DFT results

one HF molecule on free-standing graphene with a four-atom hole (one C and its three neighbours), in its physisorption well by r2SCAN+rVV10 => maximum atomic displacement Δr_max within the membrane 0.01 Å, total spin magnetic moment 1 μ_B